Computed values

intermetallic Ta3Nb4Fe in P4/mmm, tetragonal / r²SCAN+rVV10 / density of electronic states g(E) within roughly 0.4 eV on either side of the Fermi level: 1.102 states/eV per atom / spin polarization near the Fermi level: 0.27 % / largest on-site spin moment: 2.093 μB
palladium trifluoride (PdF3) in P321, trigonal, (10-10) facet, 6.3 Å thick / PET-MAD-S 1.6 (machine-learned potential) / γ_surf: 0.35 J m⁻²